Cu2Pt, film with its surfaces parallel to the (001) planes, about 11 Å thick, with silver in place of the outermost copper | DFT (PBEsol) | work function 5.17 eV
Rh [R-3m], (0001) surface, 6.5 Å film | r2SCAN+SOC | work function 5.05 eV [experiment: Rh (fcc, Fm-3m): work function = 4.98 eV (298 K)]
AlZr4(001) surface [No. 87], t_film = 8.5 Å | DFT (r2SCAN) | work function 3.69 eV
Pt2TaMg(110) surface [No. 123], t_film = 6.1 Å | rev-vdW-DF2 | work function 4.64 eV
NbRhNi2 [Pmmn], (001) surface, 4.6 Å film | DFT (LDA) | work function 4.75 eV
BiTeS(010) surface [No. 12], t_film = 6.4 Å | hybrid DFT (HSE06) (remark: doubtful) | work function 4.11 eV
Al4CuNiRu2(100) surface [No. 107], t_film = 4.0 Å | DFT (PBEsol) | work function 4.84 eV
Ga2Ni3Sc(10-10) surface [No. 194], t_film = 3.5 Å | r2SCAN+rVV10 | work function 4.49 eV
Y4LaSe5(11-20) surface [No. 166], t_film = 8.1 Å | DFT (PBEsol) | work function 2.90 eV
Ca2RhGeSn(010) surface [No. 12], t_film = 6.6 Å | DFT (PBEsol) | work function 3.62 eV
AuMgSr(010) surface [No. 62], t_film = 6.7 Å | DFT (r2SCAN) | work function 3.06 eV
NiIrY2(010) surface [No. 38], t_film = 7.7 Å | DFT (LDA) | work function 3.47 eV
PtRu6Ta5(010) surface [No. 71], t_film = 10.2 Å | DFT (r2SCAN) | work function 4.04 eV
Al4Ag5(110) surface [No. 139], t_film = 12.3 Å | vdW-DF3-opt1 | work function 4.63 eV
In4Au5Co(010) surface [No. 8], t_film = 4.4 Å | DFT (r2SCAN) | work function 4.45 eV
Cu3Sr, film with its surfaces parallel to the (11-20) planes, about 10 Å thick, with zinc in place of the outermost copper | vdW-DF2 | work function 3.61 eV
AuCu8, (101) film, about 10 Å thick ({311} on the underlying cubic axes), with Ag for the outermost Cu | hybrid DFT (HSE06) | work function 3.99 eV
Ni2Fe7, film with its surfaces parallel to the (0001) planes, ~7 Å thick ({111} of the parent cubic lattice), outermost Fe replaced by Ru | HISS (remark: doubtful) | work function 4.00 eV
CaPdAuGa2, (100) film, about 8 Å thick (on the ordered crystal's own axes) | HSEsol | work function 3.90 eV
In2Te(0001) surface [No. 164], t_film = 16.6 Å | MGGAC | work function 3.87 eV
AlAu4Pd(010) surface [No. 38], t_film = 6.0 Å | hybrid DFT (HSE06) (remark: doubtful) | work function 4.69 eV
CuAuSrSi2(100) surface [No. 119], t_film = 8.5 Å | WC | work function 3.54 eV
IrTi(010) surface [No. 63], t_film = 4.1 Å | r2SCAN+SOC | work function 4.39 eV
Nb5GaSn2 [C2/c], (100) surface, 10.6 Å film | DFT (PBEsol) | work function 4.37 eV